First-principles data

r2SCAN run on YZrIrO6 in P21/c, No. 14 finished: volume = 12.4 Å³ per atom
r²SCAN+rVV10 run on TaFe2As3 in P63/mmc, No. 194 finished: volume = 15.8 Å³ per atom
r²SCAN+rVV10 run on Cu2Se3 in P-1 finished: volume = 21.8 Å³ per atom
r2SCAN run on Ni2Mn3O8 in Pmn21, No. 31 finished: volume = 9.8 Å³ per atom